Calculated properties

## single cobalt adatom on Cu(100) whose surface layer is a quarter Ag
r2SCAN+rVV10 results
remark: the added element's arrangement is assumed
energy change when the adatom swaps with a surface atom: -0.161 eV